With PET-MAD-S 1.6 (machine-learned potential), we obtain for trigonal RbAg2TlSe2 (P-3m1) (P-3m1 ordered phase, 62% dissimilar pairs) a formation energy from the elements of -0.57 eV per atom.
Calculations on orthorhombic VFeAu4 (Cmmm) with GGA-PBEsol (remark: doubtful) yield a formation energy from the elements of 0.04 eV per atom.
With LDA, we obtain for orthorhombic ZrRuSi (Pnma) (remark: doubtful: it includes the strain energy of another functional's geometry) a formation energy from the elements of -0.93 eV per atom.
With BEEF-vdW, we obtain for Co2AuCuN (P4/mmm) (remark: not the ground state) a formation energy from the elements of 0.18 eV per atom.
Calculations on monoclinic Mg8Te3Se5 (Cm) with HSE (remark: doubtful: it includes the strain energy of another functional's geometry) yield a formation energy from the elements of -1.18 eV per atom.
Calculations on rhombohedral SbBPAs (R3m) with vdW-DF-C09 yield a formation energy from the elements of -0.01 eV per atom.
Calculations on tetragonal Lu2SbO2 (I4/mmm) with HSE yield a formation energy from the elements of -2.79 eV per atom.
With HSE, we obtain for monoclinic ScMo2AlIn3 (Cm) (remark: doubtful: it includes the strain energy of another functional's geometry) a formation energy from the elements of -0.05 eV per atom.
With r²SCAN, we obtain for trigonal MgHg4S5 (P3m1) (remark: doubtful) a formation energy from the elements of -0.48 eV per atom.
Calculations on tetragonal BaCuZnGe2 (I-4m2) with r²SCAN yield a formation energy from the elements of -0.39 eV per atom.
With r²SCAN, we obtain for monoclinic Pb3MoO6 (C2/m) a formation energy from the elements of -1.62 eV per atom.
With AM05, we obtain for monoclinic Rb2TiBr4I2 (C2/m) (remark: doubtful: it includes the strain energy of another functional's geometry) a formation energy from the elements of -1.40 eV per atom.
Calculations on monoclinic Pt2CuAl4 (C2/m) with GGA-PBEsol yield a formation energy from the elements of -0.61 eV per atom.
Calculations on tetragonal Ru2Co3PtAl6 (P4/mmm) with r²SCAN yield a formation energy from the elements of -0.68 eV per atom.
With HSE, we obtain for orthorhombic Zr2NbFe2 (Immm) a formation energy from the elements of 0.44 eV per atom.
With vdW-DF2, we obtain for NaLiPb2Cl6 (R3) a formation energy from the elements of -1.71 eV per atom.
With r²SCAN, we obtain for rhombohedral ZrMoCN (R3m) a formation energy from the elements of -0.87 eV per atom.
With r²SCAN, we obtain for monoclinic Ge2SnTe4 (C2/m) a formation energy from the elements of -0.06 eV per atom.
With SevenNet-0 (machine-learned potential), we obtain for cubic TiNi2Sb (Fm-3m) a formation energy from the elements of -0.39 eV per atom.
With r2SCAN+D3(BJ), we obtain for trigonal PS2 (P-3m1) a formation energy from the elements of -0.10 eV per atom.
Calculations on cubic Mn4FeRu3Ni4Sn4 (P-43m) with HSE yield a formation energy from the elements of -0.26 eV per atom.
Calculations on rhombohedral BaCu2Al (R-3m) with r²SCAN yield a formation energy from the elements of -0.23 eV per atom.
Calculations on tetragonal Ca5Au4Tl (P4/mmm) with MS-B86bl (remark: doubtful: it includes the strain energy of another functional's geometry) yield a formation energy from the elements of -0.69 eV per atom.
With PET-OMat-S (machine-learned potential), we obtain for monoclinic MnRuPt2Ni2 (P2/m) a formation energy from the elements of -0.07 eV per atom.